Simulation summary

rev-vdW-DF2 predicts that the reaction AlH(Me-amd)* → AlH* + Me-amd* on Al-terminated NiAl(100) (Me-amd: N,N'-dimethylacetamidinate) has a stretched Al-N bond length in the TS geometry (bond breaking) of 2.53 Å, a magnitude of the imaginary frequency at the transition state in the rigid-slab approximation of 78 1/cm, a q_Bader(ads) at the TS of -1.21 e and a ZPE correction to the forward barrier of 0.00 eV.
rev-vdW-DF2 gives the reaction AlH3(N(CH3)3)* → AlH3* + N(CH3)3* on Al-terminated RuAl(100) precovered with 2.5 acac per nm² (1.61 nm² cell, acac: acetylacetonate) (remark: the barrier may be too high, as the path starts above the reactants' lowest state) a stretched Al-N bond length in the TS geometry (bond breaking) of 3.20 Å, a magnitude of the imaginary frequency at the transition state in the rigid-slab approximation of 20 1/cm, a q_Bader(ads) at the TS of -0.39 e and a ZPE correction to the forward barrier of -0.12 eV.